[RPBE] 4-atom Sb nucleus on a Co(0001) substrate, energetically preferred flat adsorption geometry: shortest Sb-Sb distance in the cluster = 3.07 Å, shortest distance to a surface Co atom = 2.54 Å, Σq_Bader over the cluster atoms = 0.22 e, Hirshfeld-partitioned net spin moment on the supported cluster = 0.2 μ_B, cluster adhesion energy referenced to the unrelaxed gas-phase cluster in its supported shape (positive means bound) = 7.71 eV
[r2SCAN+rVV10] Sb_2 on Ru(0001) with 1 ML of H in fcc hollows, energetically preferred flat adsorption geometry: shortest Sb-Sb distance in the cluster = 3.04 Å, shortest distance to a surface Ru atom = 2.62 Å, Σq_Bader over the cluster atoms = 0.63 e, Hirshfeld-partitioned net spin moment on the supported cluster = 0.0 μ_B, cluster adhesion energy referenced to the unrelaxed gas-phase cluster in its supported shape (positive means bound) = 4.86 eV